According to r²SCAN, a neutral carbon-site vacancy (site 1 of 3) in HfTa4C5 (tetratantalum hafnium pentacarbide) (space group R-3m) (40-atom cell, μi = μi(pure element)) has an E_f of 1.51 eV. At the LDA level, a 2D sheet of Sb3AsN4 (remark: doubtful: it relaxed to a cell whose proportions differ from the given one's by over 8%) shows an ionization potential (IP) of 4.90 eV. At the vdW-DF2 level, WMoN2 (space group P6_3/mmc) shows an average DOS within approximately ±0.4 eV of the Fermi level of 0.371 states/eV per atom. At the PBEsol level, a (001)-oriented surface of HfZrO4 (HZO) (space group P2_1/m) (slab thickness = 14.3 Å) (remark: doubtful: the cells may differ in a second way, such as a distortion that only some of them made, so their differences needn't come from the stated change) shows a calculated E_gap of 3.63 eV. At the r²SCAN level, a (010)-oriented surface of Al2GeSiO7 (space group Cm) (slab thickness = 3.9 Å) shows a calculated E_gap of 1.78 eV. According to SCAN, a (010)-oriented surface of In3PAsSb (space group Cm) (slab thickness = 4.4 Å) has an ionization potential (IP) of 5.23 eV. According to rSCAN, a (11-20)-oriented surface of Zn3STe2 (space group P3m1) (slab thickness = 4.1 Å) (remark: doubtful: it includes the strain energy of another functional's geometry) has a γ_surf of 0.21 J m⁻². At the r²SCAN level, In substituting for Ge in ThGeSe (space group I4/mmm) (1 in 10) shows a lattice constant a of 4.073 Å, a c lattice constant of 17.70 Å, a doped-site bond distance d_avg, averaged over the 8 nearest neighbours of 3.057 Å and a change in average atomic volume of 0.934 %. According to PBE, Ga7As4Sb3 (space group R3) has a lattice constant a of 11.13 Å, a c lattice constant of 10.31 Å, a density ρ of 5.197 g/cc, a mean distance to the closest neighbouring atom of 2.536 Å and an average bond length from As to its 4 closest atoms of 2.512 Å. According to LDA, a (11-20)-oriented surface of Ag3Ge (space group P-6m2) (slab thickness = 7.2 Å) has a γ_surf of 1.11 J m⁻². According to LDA, substitutional boron on the carbon site (site 1 of 4) in GeSi2C2Sn (space group P3m1) (sublattice concentration 1/12) has an average DOS within approximately ±0.4 eV of the Fermi level of 0.095 states/eV per atom. According to PBE0@PBE, a (10-10)-oriented surface of Li4SrP2 (space group R-3m) (slab thickness = 6.1 Å) has an ionization potential (IP) of 3.81 eV. According to PBE, MnNiSeTe (space group P3m1) (remark: doubtful) has a softest optical mode frequency at q = 0 (negative if unstable) of 92.64 cm⁻¹. According to SevenNet-0 (machine-learned potential), Cd3Zn3S4Se2 (space group P3m1) has a volume per atom of 24.3 Å³/atom. At the r²SCAN+rVV10 level, Y2Re4SiGeC2 (space group Amm2) shows an average DOS within approximately ±0.4 eV of the Fermi level of 0.497 states/eV per atom. According to r²SCAN, a neutral carbon-site vacancy (site 1 of 4) in Sn3Si5C4Ge4 (space group P3m1) (supercell of 48 atoms) has an average outward displacement of the defect's nearest neighbors of -0.127 Å and a maximum change in position of a host atom of 0.188 Å. According to PBEsol, Ge substituting for In in InGaAl2N4 (space group P-42m) (1 in 4) has a calculated largest gap near EF of 1.942 eV and a calculated energy separation between the highest filled and lowest empty states of 0.000 eV. At the PBE level, a neutral yttrium-site vacancy in InYAl2N4 (space group P-42m) (supercell of 32 atoms) shows a total magnetization of the cell of 3 μB. At the r²SCAN level, GeCSi4 (space group P-1) shows a volume per atom of 16.8 Å³/atom. According to PBE, neutral antisite germanium on the silicon sublattice in SiGeO4 (space group Cmmm) (24-atom cell, μi = μi(pure element)) has an E_f of 3.09 eV. According to HSE06@PBE, a thin film exposing the (010) face of Ga2Se3 (gallium(III) selenide) (slab thickness of about 12 Å) has an electron affinity (EA) of 3.78 eV. At the r²SCAN level, NbVO5 (space group Cm) shows a calculated Eg (direct) of 2.348 eV. According to HSE06, substitutional nitrogen on the carbon site in LiC (space group Immm) (sublattice concentration 1/16) (remark: doubtful) has a total magnetization of the cell of 0.250 μB and a largest single-site spin moment (m_max) of 0.032 μB. According to LDA, substitutional oxygen on the nitrogen site (next to 3 Al and 1 Ga) in GaAlNP (space group Pm) (sublattice concentration 1/8) has an average DOS within approximately ±0.4 eV of the Fermi level of 0.092 states/eV per atom.